Formula, Case, Functional, Remark, Result
gaseous AlEt3, name: triethylaluminium, binary-encounter-Bethe (BEB) theory on G0W0 levels//ωB97X-D3(BJ), this method missed its lab check, maximum total EI cross section 22.2 Å²
"Pca21-phase HfO2 with strontium on 3.12% of its cation sites, 1.56% of its O sites vacant to compensate and a further 3.12% vacant without compensation", "all stresses relaxed to zero, one SQS model Hf31SrO61, homogeneous (not domain-wall) switching with polar and spacer layers swapped", HSE06 on r2SCAN+rVV10 geometries, -, calculated bandgap (at the transition state) 2.21 eV
Ru(0001) with no preadsorbed species, "band of the Ru-W stretch of W bonded to four F and three Ru (mixed with the Ru-F stretch of F bonded to Ru and W; one mode per cell) at the reacting site after the step WF5* → WF4* + F* (earlier: WF6 dissociates at its bond to F), supercell cross-section 1.0 nm²", r2SCAN+rVV10, such values missed their lab check in r2SCAN+rVV10; the product may have lower forms, band position (harmonic approximation) 301 1/cm
"loss of one H atom from adsorbed CH3CH2OH to the Mo(110) surface, leaving CH3CHOH* and H*, at an iodine precoverage of 5.3 atoms per nm²", cell cross-section 1.12 nm^2, rev-vdW-DF2, "this method missed its lab check on clean surfaces' barriers; the barrier may be too high, as the path starts above the reactants' lowest state", "apparent activation barrier, referenced to the gas-phase reactant 0.31 eV; E_TS(covered) − E_TS(clean), both relative to the gas phase 0.57 eV"